PET-OMat-S (machine-learned potential) predicts that TiSiC2 in R3m has an elastic stiffness constant C44 of 32.48 GPa, a Poisson's ratio (Voigt–Reuss–Hill average) of 0.324, a polycrystalline P-wave velocity of 8.706 km s⁻¹, a shear sound speed (polycrystalline) of 4.438 km s⁻¹ and a θD^el of 647.8 K.
DFT-PBE gives Al2PN in P-4m2 an elastic stiffness constant C44 of 86.47 GPa.
MACE-MPA-0+D3(BJ) (machine-learned potential) gives Pt3ScAgO8 in R3m an elastic stiffness constant C44 of 15.28 GPa, a Poisson's ratio (Voigt–Reuss–Hill average) of 0.402, a polycrystalline P-wave velocity of 4.578 km s⁻¹, a shear sound speed (polycrystalline) of 1.852 km s⁻¹ and a θD^el of 269.1 K.
DFT-PBEsol gives AgGaO2 in R-3m (on the lattice of AgInO2) an elastic stiffness constant C44 of 27.82 GPa and a Poisson's ratio (Voigt–Reuss–Hill average) of 0.341.